the Al_Si–H complex near the interface between SiO2 and the polar faces of 4H-SiC (3.2 Å into the 4H-SiC from interface 1, the Si face, (0001), of 4H-SiC against SiO2) was studied in HSE06 (remark: one site in one model; not checked against measurements), where its binding energy (bound if positive) versus interstitial H at a depth of 7.0 Å in 4H-SiC, Fermi energy at the VBM of 4H-SiC equals 1.26 eV, its energy gained by moving H from an interstitial site 7.0 Å into 4H-SiC to the bound site, EF at the gap centre of 4H-SiC equals 1.43 eV and its hydrogen binding energy (> 0 if bound) relative to the interstitial 7.0 Å within 4H-SiC, EF at the CBM of 4H-SiC equals -1.25 eV.